DFT results

DFT-PBEsol run on Ag2SrTe2 in I4/mmm finished: hole effective mass (harmonic mean over directions) = 0.396 mₑ, GH = 15.95 GPa, VRH Young's modulus = 43.27 GPa, elastic tensor component C11 = 85.72 GPa, elastic tensor component C12 = 24.44 GPa
DFT-r2SCAN run on ZrHfBa2Si2O10 in P-1 (remark: doubtful) finished: hole effective mass (harmonic mean over directions) = 2.419 mₑ
DFT-PBEsol run on Ca2CN2BrI in Cm (remark: doubtful) finished: hole effective mass (harmonic mean over directions) = 0.884 mₑ
DFT (LDA) run on Ga4P2AsSb in I-4 finished: hole effective mass (harmonic mean over directions) = 0.154 mₑ
DFT-r2SCAN run on BiCd2Ba4AsSb2 in Pm finished: hole effective mass (harmonic mean over directions) = 0.359 mₑ
DFT-r2SCAN run on La2SrF8 in C2/m (remark: doubtful) finished: hole effective mass (harmonic mean over directions) = 1.917 mₑ
DFT-PBEsol run on Al2GaIn2N5 in I-4m2 finished: hole effective mass (harmonic mean over directions) = 0.339 mₑ, GH = 81.36 GPa, VRH Young's modulus = 210.4 GPa, elastic tensor component C11 = 307.9 GPa, elastic tensor component C12 = 63.26 GPa
DFT-PBEsol run on ScAl2YO6 in P1 (remark: doubtful) finished: hole effective mass (harmonic mean over directions) = 5.117 mₑ
DFT (LDA) run on TiSi3C4 in Amm2 (remark: doubtful) finished: hole effective mass (harmonic mean over directions) = 1.979 mₑ
HLE17 run on ThCa2Te2S2 in Cmmm (remark: doubtful) finished: hole effective mass (harmonic mean over directions) = 0.637 mₑ
WC run on AuSr2P in Fm-3m finished: hole effective mass (harmonic mean over directions) = 0.168 mₑ
BLYP run on Cd3Mg2SeTe4 in R3m finished: hole effective mass (harmonic mean over directions) = 0.263 mₑ